Calculated properties

r²SCAN predicts that FeCo$_2$Si$_5$ in C2/m (treated as non-magnetic) has a mass density of 5.47 g/cm³, a cohesive energy of 4.91 eV per atom and a total density of states (TDOS) at E$_F$ of 0.346 per eV per atom.

r²SCAN+U+rVV10 gives Bi$_2$Ni$_2$O$_5$ in P$\bar{1}$ a mass density of 7.98 g/cm³ and a signed distance to the hull of all other phases (positive above) of 115 meV per atom.

r²SCAN gives La3AgO5 in C2/m a mass density of 6.10 g/cm³, a signed distance to the hull of all other phases (positive above) of 42 meV per atom and a cohesive energy of 6.27 eV per atom.

r²SCAN predicts that Ti2WB2C2 in P-6m2 has a mass density of 8.12 g/cm³, a signed distance to the hull of all other phases (positive above) of 113 meV per atom, a cohesive energy of 7.13 eV per atom and a total density of states (TDOS) at E$_F$ of 0.54 per eV per atom.

r²SCAN+rVV10 predicts that SiSeF₈ in P3̄, no. 147 has a mass density of 3.14 g/cm³, a signed distance to the hull of all other phases (positive above) of -16 meV per atom and a cohesive energy of 4.09 eV per atom.

r²SCAN+rVV10 gives InGaAs$_2$ in I$\bar{4}$2d a mass density of 5.52 g/cm³, a signed distance to the hull of all other phases (positive above) of 8 meV per atom and a cohesive energy of 3.34 eV per atom.

r²SCAN predicts that BaYGe$_2$ in Cmcm has a mass density of 5.46 g/cm³, a signed distance to the hull of all other phases (positive above) of 52 meV per atom, a cohesive energy of 4.27 eV per atom and a total density of states (TDOS) at E$_F$ of 0.42 per eV per atom.

r²SCAN predicts that NaWSi2 in Cmcm has a mass density of 5.53 g/cm³, a signed distance to the hull of all other phases (positive above) of 50 meV per atom, a cohesive energy of 4.78 eV per atom and a total density of states (TDOS) at E$_F$ of 0.29 per eV per atom.

r²SCAN predicts that La$_3$RhSe$_2$ in P$\bar{3}$m1 has a mass density of 6.61 g/cm³, a signed distance to the hull of all other phases (positive above) of 28 meV per atom and a total density of states (TDOS) at E$_F$ of 0.39 per eV per atom.

r²SCAN+rVV10 predicts that rhombohedral Sb$_2$Te$_3$ in R$\bar{3}$m has a mass density of 6.33 g/cm³ and a cohesive energy of 2.75 eV per atom. Measurements on it find a density of 6.47 g/cm³ (trigonal) and a cohesive energy of 2.53 eV per atom (heats of formation).

GGA-PBEsol predicts that HfCuIn in F$\bar{4}$3m has a mass density of 10.34 g/cm³, a signed distance to the hull of all other phases (positive above) of 61 meV per atom and a total density of states (TDOS) at E$_F$ of 0.12 per eV per atom.

r²SCAN+rVV10 predicts that Sc$_2$Te$_3$ in R$\bar{3}$ has a mass density of 5.24 g/cm³ and a cohesive energy of 4.63 eV per atom. Experimentally, Sc2Te3 (phase not stated) has a density of 5.29 g/cm³ and a cohesive energy of 4.38 eV per atom (heats of formation).

r²SCAN gives Mg$_3$Rh$_2$H$_{12}$ in Pn$\bar{3}$ a mass density of 3.43 g/cm³, a signed distance to the hull of all other phases (positive above) of 9 meV per atom and a cohesive energy of 2.91 eV per atom.

r²SCAN gives ZnGeF$_4$ in P2$_1$/c a mass density of 4.24 g/cm³, a signed distance to the hull of all other phases (positive above) of 35 meV per atom and a cohesive energy of 3.86 eV per atom.

r²SCAN+U predicts that Y$_3$TiO$_6$ in P$\bar{1}$ has a mass density of 4.91 g/cm³ and a signed distance to the hull of all other phases (positive above) of 33 meV per atom.

r²SCAN+U predicts that Cs$_3$FeI$_5$F in Pc has a mass density of 4.17 g/cm³.

r²SCAN gives GaNbO$_3$ in P$\bar{1}$ a mass density of 6.47 g/cm³, a signed distance to the hull of all other phases (positive above) of 189 meV per atom, a cohesive energy of 5.75 eV per atom and a total density of states (TDOS) at E$_F$ of 0.05 per eV per atom.

r²SCAN gives SrZr$_2$VN$_5$ in I4/mcm a mass density of 5.93 g/cm³, a signed distance to the hull of all other phases (positive above) of 118 meV per atom, a cohesive energy of 6.06 eV per atom and a total density of states (TDOS) at E$_F$ of 0.10 per eV per atom.

r²SCAN+rVV10 predicts that AgSe$_2$ in Pnnm (treated as non-magnetic) has a mass density of 6.38 g/cm³, a cohesive energy of 2.94 eV per atom and a total density of states (TDOS) at E$_F$ of 0.434 per eV per atom.

r²SCAN predicts that Bi$_2$IrTe$_5$ in P$\bar{1}$ has a mass density of 7.74 g/cm³, a signed distance to the hull of all other phases (positive above) of 48 meV per atom, a cohesive energy of 3.13 eV per atom and a total density of states (TDOS) at E$_F$ of 0.22 per eV per atom.

r²SCAN+rVV10 gives CoIr2S5 in C2/m a mass density of 7.62 g/cm³, a signed distance to the hull of all other phases (positive above) of 65 meV per atom, a cohesive energy of 4.92 eV per atom and a total density of states (TDOS) at E$_F$ of 0.39 per eV per atom.

r²SCAN predicts that LiRuO3 in R3c has a mass density of 5.29 g/cm³ and a cohesive energy of 4.70 eV per atom.

r²SCAN predicts that PdSi$_6$ in Cmcm has a mass density of 3.40 g/cm³, a signed distance to the hull of all other phases (positive above) of 31 meV per atom, a cohesive energy of 4.70 eV per atom and a total density of states (TDOS) at E$_F$ of 0.08 per eV per atom.

r²SCAN+rVV10 predicts that ScGaSb2 in R3m has a mass density of 5.39 g/cm³, a signed distance to the hull of all other phases (positive above) of 213 meV per atom, a cohesive energy of 3.66 eV per atom and a total density of states (TDOS) at E$_F$ of 0.18 per eV per atom.